## AgMnS2 [P-1]
r²SCAN shifted to the HSE06 gap results
RI at 589 nm (vibration direction 26° from b): 2.85
RI at 589 nm (vibration direction 13° from a): 3.80
refractive index n for 589 nm light polarised at 20° to the c axis: 3.57

## tetragonal tungsten bronze Ba₃ZrTa₄O₁₅
r²SCAN shifted to the HSE06 gap results
refractive index at 589 nm (E ⊥ c): 2.12
refractive index at 589 nm for light polarized along c: 2.17